{"formula": "SbNbO4", "sg": "Pna21", "case": "neutral Sb vacancy, 48-atom cell, from the pure elements", "xc": "PET-OMat-S (machine-learned potential)", "E_form [eV]": 4.5}
{"formula": "O8Si2TaY", "sg": "I-4m2, no. 119", "case": "neutral V_Si (site 2 of 2), 36-atom host supercell, chemical potentials taken from the elemental phases", "xc": "SevenNet-l3i5 (machine-learned potential)", "E_form [eV]": 11.4}